formula  symmetry  functional  result
ZrRh2Ag  P4/mmm  r²SCAN  D(EF) 0.78 per eV per atom
K3Hg2Cl2F5  I4/mmm, No. 139  r²SCAN  potassium 3p occupation number per atom 6.0; VBM-referenced center of mass of the occupied K 3p partial DOS -12.06 eV; mercury 5d occupation number per atom 9.9; VBM-referenced center of mass of the occupied Hg 5d partial DOS -4.65 eV; chlorine 3p occupation number per atom 5.6; VBM-referenced center of mass of the occupied Cl 3p partial DOS -1.78 eV
KRuIrO6  P312, No. 149  r²SCAN  average net Bader charge per K atom 0.90 e; average net Bader charge per Ru atom 2.13 e; average net Bader charge per Ir atom 2.23 e; average net Bader charge per O atom -0.88 e
La2AuZn3  Fmmm, No. 69  r²SCAN  Re(ε) at 633 nm -11; ε2 at 633 nm 14